Simulation summary

| formula | system | theory | remark | quadrupole coupling eQVzz/h of ³⁵Cl [MHz] | net spin on the atom (in its Voronoi cell) [electrons] |
|---|---|---|---|---|---|
| 4H-carborundum | Ti–Cl complex (Ti(Si)–Cl(C)), 4H polytype, charge 0, spin 1/2, on the quasi-cubic site of C and the quasi-cubic site of Si, about Cs symmetry, nucleus: Cl with 2 Si at 2.22 to 2.24 Å and 1 Ti at 2.41 Å, part of the defect, 2.41 Å from the atom with the most spin | DD-PBE0 on HSE06 geometries | the ground state is unsure | 19.8 | 0.030 |
| monoclinic zirconium(IV) oxide | Nb–Cl complex (Nb(Zr)–Cl(O)), charge 0, spin 1, on the O site with 3 Zr at a mean 2.09 Å, about C1 symmetry, nucleus: Cl with 1 Nb at 2.36 Å, 2 Zr at 2.44 to 2.62 Å and 3 O at 2.65 to 2.71 Å, part of the defect, 2.36 Å from the atom with the most spin | DD-PBE0 on HSE06 geometries | - | 10.7 | 0.054 |